Simulation summary

Crystal  Space group  Case  Method  Remark  Result
gas-phase reaction AlH2Cl → AlHCl + H  -  -  ωB97M(2)//PBE0-D3(BJ)  not checked against measurements  reaction enthalpy at 298 K 352.7 kJ/mol
β-trisilicon tetranitride  -  complex formed by a Ge substitutional on Si and an interstitial H atom (Ge_Si–H_i), charge-state-specific ground-state geometry  HSE  not checked against measurements  lowest principal value of the elastic dipole (positive if it expands the crystal) (charge -1, Fermi level at the valence band top) 2.7 eV; middle principal value of the elastic dipole (positive if it expands the crystal) (charge -1, Fermi level at the valence band top) 5.8 eV; highest principal value of the elastic dipole (positive if it expands the crystal) (charge -1, Fermi level at the valence band top) 19.0 eV
intermetallic AuCd3  P63cm  cell and coordinates from the r²SCAN meta-GGA  LAK + Boltzmann transport with a constant relaxation time  the same calculation in r2SCAN missed its lab check on Hall coefficients for a constant mean free path  ordinary weak-field Hall coefficient at 295 K (negative if electron-like) (field along a) 2.30 ×10⁻¹⁰ m³/C; ordinary weak-field Hall coefficient at 295 K (negative if electron-like) (field along c) -0.278 ×10⁻¹⁰ m³/C; ordinary weak-field Hall coefficient at 295 K (negative if electron-like) (averaged over directions) 1.44 ×10⁻¹⁰ m³/C
w-AlN:Nd with Nd at 16.7% of cation sites  -  0 GPa, Al40Nd8N48 quasirandom supercell, single configuration, one polar domain  r2SCAN+rVV10  not checked against measurements  piezoelectric constant e33 1.32 C/m²; piezoelectric constant e31 -0.62 C/m²; piezoelectric constant e15 -0.48 C/m²; piezoelectric constant e31,f of a clamped film -1.08 C/m²
amorphous Al2O3 with 7.2 OH/nm²  -  reaction Mo(MeCp)(CO)2(NO) → Mo(MeCp)(CO)(NO)* + CO (Mo(MeCp)(CO)2(NO) = dicarbonyl(methylcyclopentadienyl)(nitrosyl)molybdenum) at a full inhibitor layer of acetylacetone (enol) (bound by Hacac + OH* → C5H7O2* + H2O; 3.6 per nm²), less one molecule per cell,, 10 Pa gas pressure, 1.11 nm² cell  transition-state theory on optB88-vdW//r2SCAN+rVV10  not checked against measurements; one patch of a glass that a learned potential made; the slab has a lower form; with estimated vibrations  log10 of the rate constant of the reaction from the adsorbed state in s⁻¹ (250 °C) -8.3
extra Al atom in densified amorphous SiO2  -  cell average, taking the minimum-energy configuration from each cell  r2SCAN+rVV10 on r2SCAN geometries  not checked against measurements; the glass is a bond-switching model  transition level above valence band (+3/+1) 1.93 eV; transition level above valence band (+1/0) 4.28 eV
Si3Ge (P-4m2) with Ga on 2.08% of the Si sites (7.5×10²⁰ cm⁻³)  -  ordered alloy, periodic array of neutral dopants, site beside 2 Si and 2 Ge, at the undoped r2SCAN lattice, site symmetry mm2, no spin-orbit coupling  LAK on r2SCAN geometries  not checked against measurements; another form is close in energy, and other methods may prefer it  shift of the valence band edge on doping (aligned at the host's cores) 0.123 eV; spectral weight kept by the valence band edge 96 %; share of the valence band edge on Ga 4.0 %; shift of the conduction band edge on doping (aligned at the host's cores) 0.060 eV; spectral weight kept by the conduction band edge 98 %; share of the conduction band edge on Ga 1.0 %
thermal ALD of RuAl on Al-terminated RuAl(100) from Ru(chd)(CO)3, then Al(CH3CH(CH2)CH3)3  -  doses: 10 Pa for 2 s then 100 Pa for 10 s, with 5 s purges, chd: 1,3-cyclohexadiene  a mean-field microkinetic model on r2SCAN+rVV10//rev-vdW-DF2 (worse than guessing on published processes)  this model missed its lab check; growth from the precursor alone may be false; the model has no sink for the precursor's carbon, so any that stays limits growth; no growth of RuAl, with solid Al2O3 favoured; that may be false, as this functional puts deposition too far uphill; the co-reactant alone keeps depositing its own metal; not yet steady  net Al growth per cycle (200 °C) 0.33 atoms/nm²; net Ru growth per cycle (200 °C) 0.00 atoms/nm²
monoclinic hafnium(IV) oxide  P21/c  interstitial Co atom (Co_i), charge +3, spin 1, about Ci symmetry, nucleus: Hf with 7 O at 2.02 to 2.22 Å and 1 Co at 2.59 Å, 2.59 Å from the atom with the most spin, mean of 2 alike  r2SCAN on HSE06 geometries  hardly checked against measurements for such a metal; the isotropic part lacks core polarization  isotropic ¹⁷⁷Hf hyperfine coupling a -1.96 MHz; axial ¹⁷⁷Hf hyperfine coupling b (A∥ = a + 2b) 0.27 MHz
(2×1)-reconstructed Si(100) carrying one H on every dimer atom  -  etch step (*Ge)(*Si)(*SiH)SiF + HF(g) → (*Ge)(*Si)SiF2 + *SiH2 (HF breaking the Si-Si dimer bond; Ge in place of one of the site's Si neighbours), lateral cell area of 1.18 nm²  RPBE//r2SCAN+rVV10  r2SCAN+rVV10 missed its lab check on barriers  activation barrier (from the adsorbed state) 1.48 eV; transition-state energy (relative to the separated reactants) 1.42 eV; reverse barrier 2.39 eV
intermetallic NaSn5  P-421m  cell and coordinates from the r²SCAN meta-GGA  LAK  -  ballistic conductance per area (across the (001) plane) 0.0238 ×10¹⁵ S/m²; ballistic conductance per area (across the (100) plane) 0.264 ×10¹⁵ S/m²; ballistic conductance per area (across the (110) plane) 0.313 ×10¹⁵ S/m²; ballistic conductance per area (across the (101) plane) 0.217 ×10¹⁵ S/m²; ballistic conductance per area (across the (111) plane) 0.281 ×10¹⁵ S/m²
a free-standing (10-10) film of 6 cation layers cut from wurtzite (P63mc) ZnO  -  2×1 cell, with 2 × (O replaced by NH) on each face per 34 Å² cell  PBEsol on r2SCAN+rVV10 geometries  not checked against measurements; unsure, as the film's gap is nearly or fully closed in r2SCAN+rVV10  surface energy (mean of both faces, relative to the crystal and free NH3 and H2O at 0 K) 1.35 J/m2; energy relative to the bulk wurtzite (P63mc) phase and free NH3 and H2O at 0 K 235.5 meV per cation; energy change from the bare film (per O replaced by NH, taking up NH3 and giving off H2O, negative if favorable) 0.365 eV